* MgZnO2 (R-3m): PBE mean atomic volume 9.9 Å3/atom
* TaOS (#31), at 6 GPa: PBEsol maximum first-shell S–neighbour separation r_max 2.493 Å, volume change -4.910 %
* TiSnS3Se (P3m1), +1.6% biaxial strain in the (0001) plane: HSE06 (remark: doubtful: the step to a band edge, which was taken from another method's bands, may not hold here) theoretical band gap 0.74 eV
* KAgH2S2 (#115), at 8 GPa: PBE+D3(BJ) mean atomic volume 14.8 Å3/atom